Te2SeO7, V substituting for Te in a sheet, 1 in 8 by DFT (PBEsol) => ionization energy 6.49 eV
Cs2AgNbS4 [Fddd], (010) surface, 10.6 Å film by HSE06 hybrid DFT => ionization energy 5.27 eV
Al₂CO (110) surface [I4̄2d, No. 122], d_slab = 6.2 Å by GAM => ionization energy 5.15 eV
YLaBC₂ (100) surface [I4mm, No. 107], d_slab = 7.5 Å by HSE12 => ionization energy 3.86 eV
YLi₃As₂, slab cut parallel to the (101̄0) plane, thickness: approx. 11 Å, indexing: ordered cell, substitution: Ag for outermost Li by optB86b-vdW => ionization energy 4.98 eV
tetragonal BaO₂ (100) surface [I4/mmm, No. 139], d_slab = 15.1 Å by DFT (PBEsol) => ionization energy 3.63 eV
BaMg2S3 [Immm], (010) surface, 10.3 Å film by r2SCAN meta-GGA => ionization energy 5.10 eV
USb₂O₆ [C2/m, No. 12], 2D sheet, thickness of 2 layers by r2SCAN+D3(BJ) => ionization energy 6.18 eV
ordered In₀.₄Ga₀.₆As₀.₄Sb₀.₆ (010) surface [Imm2, No. 44], d_slab = 8.6 Å by DFT (PBEsol) => ionization energy 4.50 eV
TlOCl [Pmmn, No. 59], 2D sheet, 1 monolayer by DFT-LDA => ionization energy 7.62 eV
Ga₃B₂P₃Sb₂ (112̄0) surface [R3m, No. 160], d_slab = 3.8 Å by r2SCAN meta-GGA => ionization energy 5.36 eV
IrF₃ (112̄0) surface [R3̄c, No. 167], d_slab = 12.4 Å by HISS+SOC => ionization energy 8.47 eV
HfRb₄Te₄ (110) surface [I4̄2m, No. 121], d_slab = 15.7 Å by HSE06 hybrid DFT => ionization energy 4.62 eV
SrGe2As2, neutral Ge vacancy in a sheet, 35-atom cell by HSEsol (remark: doubtful) => ionization energy 5.15 eV
HgTlLiTe₂ (001) surface [C2/m, No. 12], d_slab = 9.1 Å by r2SCAN meta-GGA => ionization energy 4.98 eV
In3Al2P4As [C2], (100) surface, 18.2 Å film by WC => ionization energy 4.63 eV
In₂Te (0001) surface [P3̄m1, No. 164], d_slab = 5.5 Å by r2SCAN meta-GGA => ionization energy 4.43 eV
MgCdZnTe3 [Imm2], (010) surface, 11.2 Å film by HISS => ionization energy 6.16 eV
HgIn4P4S [R3m], (11-20) surface, 8.3 Å film by HLE17 => ionization energy 6.69 eV
AgMgCl₃ (112̄0) surface [R3̄, No. 148], d_slab = 13.0 Å by HISS => ionization energy 8.50 eV
Tl₃Cs₂Cl₅ (100) surface [C2/m, No. 12], d_slab = 13.3 Å by HSE06 hybrid DFT => ionization energy 5.79 eV
Cd2OS [Cm], (010) surface, 9.7 Å film by HISS => ionization energy 6.75 eV
KCl₂ (010) surface [C2/m, No. 12], d_slab = 4.3 Å by HSE12 => ionization energy 7.40 eV
AgBSe2 [I-42d], (110) surface, 6.0 Å film by r2SCAN meta-GGA => ionization energy 5.69 eV
ordered InTe₀.₅Se₀.₅, 2D sheet by DFT-LDA (remark: doubtful) => ionization energy 5.91 eV
Na4OI2 [I4/mmm], (100) surface, 6.9 Å film by r2SCAN meta-GGA => ionization energy 4.51 eV
Be₂CaP₂ (101̄1) surface [P3̄m1, No. 164], d_slab = 8.7 Å by mTASK => ionization energy 3.64 eV
Pb₂CaO₂Cl₂, V_Cl⁰ in a sheet, 35 atoms/cell by HISS (remark: doubtful) => ionization energy 4.18 eV
GaSF [R3m], sheet, 2 layers by DFT-LDA (remark: doubtful) => ionization energy 4.03 eV
In2SeS [Pmn21], (110) surface, 3.8 Å film by PBEsol+D3(BJ) => ionization energy 5.65 eV
ordered Na₀.₅Li₀.₅O (112̄0) surface [P6₃/mmc, No. 194], d_slab = 4.9 Å by HSE06 hybrid DFT => ionization energy 4.52 eV
monoclinic MnGeO₃ (001) surface, d_slab = 10.3 Å by HISS (remark: not the ground state) => ionization energy 6.72 eV